Calculated properties

| crystal | space group | theory | result |
|---|---|---|---|
| monoclinic C10H16ClNO | P2_1, #4 | r2SCAN+rVV10 | field gradient Vzz (O) -16.2 ×10²¹ V/m²; field gradient's asymmetry (O) 0.99; quadrupole coupling size (O) 10.0 MHz; highest NQR line (O) 2.66 MHz; field gradient Vzz (N) 2.28 ×10²¹ V/m²; field gradient's asymmetry (N) 0.94 |
| monoclinic KPb2IO6 | P2_1/c, #14 | r²SCAN | field gradient Vzz (I) -5.34 ×10²¹ V/m²; field gradient's asymmetry (I) 0.91; quadrupole coupling size (I) 88.8 MHz; highest NQR line (I) 23.8 MHz |